Simulation summary

| formula | symmetry | observed | method | ΔE_f [eV/atom] |
|---|---|---|---|---|
| triclinic LiClO4·H2O | P1 | LiClO4(H2O) (phase not stated): formation enthalpy = -697.1 kJ/mol, or -0.8028 eV/atom (298 K) | r2SCAN+rVV10 | -0.8 |
| Mn3Al | Pm-3n | - | PBE | -0.1 |
| orthorhombic Co2N | Pnnm | - | r2SCAN | 0.2 |
| rhombohedral Ge7Li7Mn7Ni6 | R3 | - | r2SCAN | -0.3 |
| cubic Cs2F6InNa | Fm-3m | - | PBE0 | -2.9 |
| tetragonal CuNaTe | P4/nmm | - | HSE06 | -0.7 |
| PmPd6Bi | P4/mmm | - | r2SCAN | -0.5 |
| Heusler GaNi2Sc | - | - | PBE | -0.6 |
| rhombohedral AsMg3Sb | R3m | - | r2SCAN+rVV10 | -0.6 |
| tetragonal HLiS | P4/nmm | HLiS (phase not stated): formation enthalpy = -254.4 kJ/mol | r2SCAN | -0.8 |
| trigonal AsTe2Tl | P-3m1 | - | r2SCAN+rVV10 | -0.1 |
| MnSe | P-3m1 | MnSe (α, Fm-3m): formation enthalpy = -177.9 kJ/mol, or -0.9219 eV/atom (298 K) | r2SCAN+rVV10 | -0.9 |
| monoclinic K3NiO3 | P2_1/m | - | r2SCAN | -1.3 |
| rhombohedral CuS | R-3m | CuS (hexagonal, P63/mmc): formation enthalpy = -53 kJ/mol | r2SCAN | -0.3 |
| cubic CoFe2V | F-43m | - | r2SCAN | -0.1 |
| trigonal HgPo3Pt2 | P-3m1 | - | r2SCAN+rVV10 | -0.2 |
| NiAl | P213 | NiAl (CsCl type, Pm-3m): formation enthalpy = -28.3 kcal/mol, or -0.614 eV/atom (298 K) | PBE | -0.6 |
| triclinic Cl6F6S2 | P1 | - | r2SCAN+D4 | -1.1 |
| hexagonal BaGeIn | P6_3/mmc | - | r2SCAN | -0.6 |
| orthorhombic Au2CdEu2 | Immm | - | r2SCAN | -0.7 |
| BiCuGa2Te2 | I-4m2 | - | HSE06 | -0.3 |
| monoclinic Cl3OsSc3 | P2_1/m | - | r2SCAN | -1.6 |
| trigonal ordered Ge2I0.5Cl0.5 | P3m1 | - | r2SCAN+D4 | -0.3 |
| cubic OsV2W | Fm-3m | - | r2SCAN | -0.3 |